Computed values

compound	system	functional	remark	dielectric displacement at the film centre [μC cm⁻²]
a shorted capacitor of polar (Pca21) ZrO2 (001) between NiO2-ended LaNiO3(001) electrodes	8 cation planes thick, cubic perovskite LaNiO3 strained to fit the film, abrupt single-domain model, polarization counted from cubic fluorite	r²SCAN+rVV10	not checked against measurements; the electrode is strained by up to 5.7%; an electrode reconstructed; sensitive to spin; carriers spilled into the film in r2SCAN+rVV10, so barriers and fields reflect a pinned band edge, not the interface	50.9
tetragonal KNbO₃(001) thin film (space group P4mm) with gold (001) top and bottom electrodes shorted together	16 cation planes thick, ending in NbO2 below and KO above, fcc Au strained to fit the film, abrupt single-domain model, polarized toward the top interface	r²SCAN+rVV10	not checked against measurements; sensitive to the k-mesh; a band edge is near the Fermi level in r2SCAN+rVV10, so carriers may spill into the film	46.4